Simulation summary

Q: What does r²SCAN give for the 189Os Mössbauer effect in La6OsO12 (R-3)?
A: The quadrupole coupling (Os) is -11.65 mm/s, the field gradient Vzz (Os) is -16.4 ×10²¹ V/m² and the field gradient's asymmetry (Os) is 0.81.

Q: What does r²SCAN give for the 189Os Mössbauer effect in K2SrOsO5 (Immm)?
A: The quadrupole coupling (Os) is -3.56 mm/s, the field gradient Vzz (Os) is -5.00 ×10²¹ V/m² and the field gradient's asymmetry (Os) is 0.65.

Q: What does r²SCAN give for the 189Os Mössbauer effect in Ba3Y2OsO9 (P-3m1)?
A: The quadrupole coupling (Os) is -1.44 mm/s, the field gradient Vzz (Os) is -2.03 ×10²¹ V/m² and the field gradient's asymmetry (Os) is 0.00.